DFT results

[r2SCAN, against HSE06's band edges] monoclinic NdIO5 (C2/c), oxygen-site fluorine (remark: 4f levels left out): donor transition level of the dopant below the conduction-band minimum = 1.16 eV, distance of the deepest charge transition level from the closer band edge = 1.16 eV, acceptor ionization energy = 1.90 eV